Computed values

crystal & symmetry & system & theory & net Bader charge on S in the ground state [e] & S Bader charge variation ΔQ with respect to the perfect lattice [e] \\
\hline
zinc-blende ZnS & F-43m & Ag on Zn's site next to a vacancy of Zn, charge -1, atom: S with 1 S at 2.15 Å and 2 Zn at 2.38 Å, 1.8 Å from the defect & r2SCAN & -0.46 & 0.48 \\